Calculated properties

| formula | space group | case | functional | remark | result |
|---|---|---|---|---|---|
| hexagonal lanthanum oxide | P-3m1 | C dopant on a La site (C_La), spin state with total moment 3 μB for defect charge +4 and 2 μB for defect charge +3, metastable form of the defect at charge +3 | r2SCAN + one-dimensional multiphonon theory with HSE06 coupling | it has rearranged away from the named sites; the same atoms are lower as another defect; the spin is unsure; one charge would lose its carrier to a band; the host also self-traps holes; from an extrapolated curve; the repulsion is overstated; such values missed their lab check badly, and real capture can be far faster | direct multiphonon capture cross-section at 300 K (hole capture at charge +3) 1.4e-24 cm² |
| gaseous Fe(CO)4(PH3) | - | name: tetracarbonyl(phosphine)iron | G0W0@ωB97X-D3(BJ)//ωB97X-D3(BJ) | not checked against measurements | binding energy of occupied level 7 (counted from the highest, with levels of like energy grouped) 15.3 eV; binding energy of occupied level 8 (counted from the highest, with levels of like energy grouped) 15.7 eV; binding energy of occupied level 9 (counted from the highest, with levels of like energy grouped) 15.7 eV; binding energy of occupied level 10 (counted from the highest, with levels of like energy grouped) 16.0 eV; binding energy of occupied level 11 (counted from the highest, with levels of like energy grouped) 16.5 eV; binding energy of occupied level 12 (counted from the highest, with levels of like energy grouped) 18.5 eV |
| the aqueous equilibrium [V(H2O)6]³⁺ + HPO4²⁻ ⇌ [V(H2PO4)(OH)(H2O)4]⁺ + H2O | - | ligand, in any protonation state: phosphate | r2SCAN-D4/SMD//B3LYP-D4 with no outer waters | the same calculation in ωB97M-V/SMD missed its lab check; the method's mean absolute error on like measurements is 10.1 log units | log10 of the binding constant at 25 °C 28.8 |
| bare m-ZrO2(-111) surface | - | ordered monolayer of the phosphonic acid C12H11O3P (R-PO(OH)2 → RPO3H* + H*, R = biphenyl-4-yl, H* on a surface anion) | rev-vdW-DF2 | this kind of calculation missed its lab check; at one density or more, a proton has passed between the heads, so the equation gives their average form; at one density or more, protons moved, so the layer isn't quite the equation's product | packing density with the lowest energy per molecule (out of 2.25 and 4.51) 2.25 molecules/nm² |